Simulation summary

compound, system, functional, remark, result
"otherwise H-covered Si(001)-2×1, with its top layer of Ge", "reaction B2H6(g) → BH3* + BH3(g) (dissociative adsorption) at the two atoms of one dimer (bare Ge and bare Ge), 2.36 nm² cell", ωB97M-V//r2SCAN+rVV10, r2SCAN+rVV10 missed its lab check on barriers; the products lie above the transition state; the saddle covers only part of the step, "activation barrier (from the adsorbed state) 0.66 eV; transition-state energy (relative to the separated reactants) 0.23 eV; overall barrier (largest rise from any state to a later one, desorption included) 0.82 eV"
hydroxylated α-cristobalite SiO2(101) with 4.9 single silanols per nm², "reaction O-AlMe(OiPr)* + H → O-Al(OiPr)(CH2)* + H2 (hydrogen abstraction by a radical; following O-H* + AlMe2(OiPr) → O-AlMe(OiPr)* + CH4; the grafted Al is bonded to one O and one OH of the surface), 1.63 nm² slab cell", r2SCAN+rVV10, not checked against measurements, "activation barrier (from the adsorbed state) 0.17 eV; transition-state energy (relative to the separated reactants) 0.07 eV; reverse barrier (from the adsorbed products) 0.37 eV; overall barrier (largest rise from any state to a later one, desorption included) 0.17 eV"
Cl-terminated Si(001)-(2×1) with rebonded SB steps, "reaction SiH2(g) + Cl* → SiH2Cl* (insertion in a surface bond) at a surface Si atom that is rebonded to a step, 4.73 nm² slab cell", RPBE//r2SCAN+rVV10, not checked against measurements; a higher saddle may lie on the way, activation barrier (from the adsorbed state) 1.10 eV
"Ge(111), with one H on each top Ge atom", "etch step (*Ge)SiHF2 + HCl(g) → *GeH + SiHClF2(g) (HCl breaking the last Si-Ge back bond), 1.25 nm² cell", r2SCAN+rVV10, this method missed its lab check on barriers, activation barrier (from the adsorbed state) 1.21 eV; transition-state energy (relative to the separated reactants) 1.02 eV; reverse barrier (from the adsorbed products) 1.93 eV
H-covered 4H-SiC(000-1), "reaction SiH2(g) + H* → SiH3* (insertion in a surface bond) at a surface C atom, 0.98 nm² slab cell", r2SCAN+rVV10, not checked against measurements, activation barrier (from the adsorbed state) 0.43 eV; reverse barrier 2.94 eV
bare Ir(111) facet, "reaction GaMe3 → GaMe2* + Me* (dissociative adsorption), 1.02 nm² slab cell", r2SCAN+rVV10, this method missed its lab check on barriers; no saddle was found, activation barrier (from the start of the path) 0.00 eV
amorphous Al2O3 surface with an OH density of 7.2 nm⁻², "reaction [C4H12NSi]* + Mo(PhEt)2 → [C4H12NSi]Mo(PhEt)* + PhEt (Mo(PhEt)2 = bis(ethylbenzene)molybdenum) at a full inhibitor layer of bis(dimethylamino)dimethylsilane (bound by SiMe2(NMe2)2 + H* → SiC4H12N* + C2H7N; 1.8 per nm²), lateral cell area: 1.11 nm²", r2SCAN+rVV10, "not checked against measurements; crowded by its periodic images; from a constrained structure, not a true saddle; one patch of a glass that a learned potential made; the slab has a lower form", activation barrier (from the adsorbed state) 2.13 eV
bare GaN(10-10) slab with one Sc replacing the nearest like top-layer atom that is not bonded to the active site, "reaction NH3(g) → NH2* + H* (dissociative adsorption; NH2 goes to the Ga atom and H to the N atom) at two bonded surface atoms (bare Ga and bare N), 1.32 nm² slab cell", RPBE//r2SCAN+rVV10, r2SCAN+rVV10 missed its lab check on barriers; the adsorbed state is at another site, activation barrier (from the adsorbed state) 0.89 eV
"otherwise H-covered Si0.75Ge0.25(001)-2×1, strained to the lattice of Si (−1.0%)", "reaction B2H6(g) → BH3* + BH3(g) (dissociative adsorption) at the two atoms of one dimer (bare Ge and bare Ge), 2.36 nm² cell", RPBE//r2SCAN+rVV10, r2SCAN+rVV10 missed its lab check on barriers; one random arrangement of the alloy; the products lie above the transition state; the saddle covers only part of the step, "activation barrier (from the adsorbed state) 0.57 eV; transition-state energy (relative to the separated reactants) 0.64 eV; overall barrier (largest rise from any state to a later one, desorption included) 0.93 eV"
amorphous HfO2 surface with an OH density of 6.7 nm⁻², "reaction ethanedithiol → C2H5S2* + H* (by S-H scission; ethanedithiol = 1,2-ethanedithiol), lateral cell area: 1.19 nm²", HSE06-D3(BJ)//r2SCAN+rVV10, r2SCAN+rVV10 missed its lab check on barriers; one patch of a glass that a learned potential made, activation barrier (from the adsorbed state) 0.36 eV; transition-state energy (relative to the separated reactants) -1.01 eV
bare Cu(111) facet, "reaction MoO2Cl2 → MoO2Cl* + Cl* (dissociative adsorption), 0.88 nm² slab cell", rev-vdW-DF2//r2SCAN+rVV10, r2SCAN+rVV10 missed its lab check on barriers; a barrierless path may exist; a higher saddle may lie on the way; the saddle covers only a later part of the step, activation barrier (from the start of the path) 0.28 eV; transition-state energy (relative to the separated reactants) -0.86 eV; reverse barrier 0.30 eV; overall barrier (largest rise from any state to a later one) 0.28 eV
a-Si3N4 with an areal density of 4.3 per nm² for NH2 and 4.3 per nm² for NH, "reaction N-H* + HfCp(OMe)3 → N-Hf(OMe)3* + CpH (HfCp(OMe)3 = (cyclopentadienyl)trimethoxohafnium), lateral cell area: 1.16 nm²", r2SCAN+rVV10, this method missed its lab check on barriers; its edge-sharing tetrahedra may be unusually reactive; one patch of a glass that a learned potential made; the slab has a lower form, activation barrier (from the adsorbed state) 1.31 eV; transition-state energy (relative to the separated reactants) -0.01 eV